{"compound": "In2Sc2GaAlN6", "space_group": "Cm", "method": "RPBE", "remark": "doubtful: it includes the strain energy of another functional's geometry", "energy of formation [eV per atom]": -0.61}
{"compound": "AuAg", "space_group": "P-6m2", "method": "MACE-MPA-0 (machine-learned potential)", "energy of formation [eV per atom]": -0.04, "experiment": "Ag0.5Au0.5 (alloy, Fm-3m): formation enthalpy -0.95 kcal/mol (solid solution)"}
{"compound": "ThCr2Si2-type BaZn2P2", "method": "PET-MAD-S 1.6 (machine-learned potential)", "energy of formation [eV per atom]": -0.85}
{"compound": "ZnSiS3", "space_group": "R3m", "method": "PBE+D3(BJ)", "energy of formation [eV per atom]": -0.56}
{"compound": "ordered Cd0.5Zn0.5Se0.5Te0.5", "space_group": "R3m", "method": "DFT-PBE", "remark": "doubtful: it includes the strain energy of another functional's geometry", "energy of formation [eV per atom]": -0.46}
{"compound": "Hf2Sn2SeS3Te4", "system": "sheet", "method": "DFT-PBEsol", "energy of formation [eV per atom]": -0.63}
{"compound": "ordered Sn0.5Ge0.5SeS", "space_group": "C2", "method": "PET-OMat-S (machine-learned potential)", "energy of formation [eV per atom]": -0.31}
{"compound": "t-HfO2", "method": "WC", "remark": "doubtful: it includes the strain energy of another functional's geometry", "energy of formation [eV per atom]": -3.67, "experiment": "HfO2 (phase not stated): formation enthalpy -3.862 eV/atom (298 K)"}
{"compound": "MoO2Br2", "space_group": "Cc", "system": "sheet, 1 layer", "method": "rev-vdW-DF2", "energy of formation [eV per atom]": -1.50}
{"compound": "Cd2SeTe", "space_group": "P3m1", "method": "DFT (LDA)", "energy of formation [eV per atom]": -0.40}
{"compound": "SnSi5C3Ge3", "space_group": "Pm", "method": "PET-OMAD-S (machine-learned potential)", "energy of formation [eV per atom]": 0.26}
{"compound": "InGaSb2", "space_group": "P3m1", "method": "MACE-MPA-0 (machine-learned potential)", "energy of formation [eV per atom]": -0.13}
{"compound": "SiSb2O7", "space_group": "P63/m", "method": "DFT-r2SCAN", "energy of formation [eV per atom]": -1.68}
{"compound": "ordered PbSi0.5Ge0.5O4", "space_group": "Pm", "method": "PW91", "remark": "doubtful: it includes the strain energy of another functional's geometry", "energy of formation [eV per atom]": -1.31}
{"compound": "ordered Cd0.5Zn0.5Te", "space_group": "P3m1", "method": "DFT-r2SCAN", "energy of formation [eV per atom]": -0.54}
{"compound": "CdCl2", "space_group": "P-4m2", "method": "PBE+D3", "remark": "doubtful: it includes the strain energy of another functional's geometry", "energy of formation [eV per atom]": -1.13, "experiment": "CdCl2 (R-3m): formation enthalpy -391 kJ/mol (298 K)"}